First-principles data

[PBE] Li8PbGeO8 in Amm2: electron effective mass = 0.64 m_0
[PBEsol] 4H-GeC, (0001) in-plane biaxial strain of -2%: electron effective mass = 0.35 m_0